When Pt<sub>In</sub> in zinc blende AsIn in No. 216 (1 out of 16) is calculated with BLYP (remark: doubtful: the moment doesn't fit the electron count, so bands are partly filled on this k-mesh), the net spin magnetisation per cell is 1.353 μB and the max. atomic spin moment m<sub>s</sub> is 0.350 μB. When S<sub>N</sub> (site 2 of 3) in In<sub>4</sub>N<sub>3</sub>P in No. 6 (1 out of 12) is calculated with HSE06, the ΔE<sub>sub</sub> is -1.02 eV. We ran PBEsol on Cu<sub>Rh</sub> (site 1 of 2) in NbRh in No. 51 (1 out of 12) and found that its ΔE<sub>sub</sub> is 1.06 eV. When Mn<sub>Ge</sub> (6-fold site) in Ge<sub>3</sub>N<sub>4</sub> in No. 141 (1 out of 12) is calculated with PBEsol, the ΔE<sub>sub</sub> is -0.53 eV. When CrIr(11-20) surface in No. 187 (d<sub>slab</sub> = 12.0 Å) is calculated with LDA (remark: doubtful: it includes the strain energy of another functional's geometry), the surface formation energy is 3.50 J/m2. When Sc7As2Te2 in Imm2 is calculated with HSE03 (remark: doubtful: the average over energy may be far from the value at the Fermi level itself, and can even change the other way), the density of states within about 0.4 eV of the Fermi energy is 0.662 states/eV per atom. We ran r2SCAN on Cs<sub>2</sub>H<sub>4</sub>Ni in No. 139 and found that its theoretical smallest valence-to-conduction band gap at the same k-point is 1.538 eV. We ran PBEsol on a (010)-cut slab of Ag<sub>2</sub>Cu<sub>2</sub>O<sub>6</sub>Te (thickness t ≈ 9 Å (ordered-cell indices)) (remark: not the ground state; doubtful) and found that its magnetization M is 0.18 Bohr magnetons per atom. When the (11-20) surface of Cs4ZnAs2 in R-3m (15.4 Å film) is calculated with optB88-vdW (remark: doubtful: it includes the strain energy of another functional's geometry), the surface formation energy is 0.36 J/m2. When Ni<sub>6</sub>Pt(11-20) surface in No. 166 (d<sub>slab</sub> = 5.1 Å) is calculated with PET-OMat-S (machine-learned potential), the surface formation energy is 2.28 J/m2. When AlAuS<sub>2</sub>(001) surface in No. 15 (d<sub>slab</sub> = 8.8 Å) is calculated with r2SCAN, the surface formation energy is 0.37 J/m2. When a neutral Zn-on-Hf antisite in ZnHfN2 in I-42d (32-atom cell, from the pure elements) is calculated with r2SCAN+rVV10 (remark: doubtful: it includes the strain energy of another functional's geometry), the formation energy E<sub>f</sub> is 7.19 eV. We ran HSE03 on Fe2P-type Pt2Ge in P-62m and found that its density of states within about 0.4 eV of the Fermi energy is 0.205 states/eV per atom. We ran HSE06 on the (100) surface of LaRuSn3 in I4mm (4.7 Å film) and found that its electron work function is 3.95 eV. When Co<sub>3</sub>IrNi(11-20) surface in No. 160 (d<sub>slab</sub> = 3.8 Å) is calculated with LDA, the density of states within about 0.2 eV of the Fermi energy is 1.625 states/eV per atom, the spin polarisation of the electronic states near the Fermi level is -46.36 % and the max. atomic spin moment m<sub>s</sub> is 1.907 μB. We ran PBEsol on Au<sub>4</sub>PtSc<sub>5</sub>(101) surface in No. 123 (d<sub>slab</sub> = 13.2 Å) and found that its surface formation energy is 1.59 J/m2. When SrIn2I4 in C2/m is calculated with r2SCAN+D4, the formation enthalpy is -1.31 eV/atom. We ran HSE06 on GaInO<sub>6</sub>W(100) surface in No. 113 (d<sub>slab</sub> = 9.4 Å) and found that its surface formation energy is 0.88 J/m2. We ran PET-OMat-S (machine-learned potential) on the (001) surface of CsHg2GaSe4 in I222 (13.7 Å film) and found that its surface formation energy is 0.07 J/m2. We ran PBEsol on BiFO<sub>3</sub>S(010) surface in No. 11 (d<sub>slab</sub> = 7.1 Å) and found that its surface formation energy is 0.24 J/m2. We ran HSE06 on vanadium on the aluminum site in chalcopyrite AlCuS<sub>2</sub> in No. 122 (1 out of 8) and found that its theoretical widest gap in the density of states around E<sub>F</sub> is 2.285 eV, its theoretical occupied-unoccupied gap is 2.285 eV, its net spin magnetisation per cell is 2 μB and its max. atomic spin moment m<sub>s</sub> is 1.820 μB. Experimentally, undoped AlCuS2 (chalcopyrite, I-42d) has a band gap of 3.5 eV (direct). We ran HSE03 on Al<sub>3</sub>As<sub>5</sub>Ga<sub>2</sub>(010) surface in No. 8 (d<sub>slab</sub> = 4.0 Å) and found that its ionization energy is 5.86 eV. We ran PBEsol on La<sub>2</sub>ScY in No. 160 and found that its mean atomic volume is 30.4 Å^3/atom. We ran r2SCAN on Ag<sub>2</sub>Au<sub>8</sub>Cr(001) surface in No. 2 (d<sub>slab</sub> = 7.6 Å) (remark: not the ground state) and found that its density of states within about 0.2 eV of the Fermi energy is 0.326 states/eV per atom, its spin polarisation of the electronic states near the Fermi level is 5.17 % and its max. atomic spin moment m<sub>s</sub> is 3.974 μB.